Crystal	Symmetry	Method	Result
Mg3Te2Se	No. 9	HSE06	calculated E_gap 3.20 eV
Rb2SrP4O12	No. 82	r2SCAN shifted to the HSE06 gap	ordinary index n_o at 589 nm (E ⊥ c) 1.55; index of refraction along c at a wavelength of 589 nm 1.56
AcTl2O	No. 129	r2SCAN+rVV10	bandwidth of hyperbolic dispersion 0.66 eV; mean imaginary part of the interband dielectric function from 800 to 2500 nm 13
Ta2VMn3	No. 123	r²SCAN	ρ × λ (worst axis) 18.5 ×10⁻¹⁶ Ω m²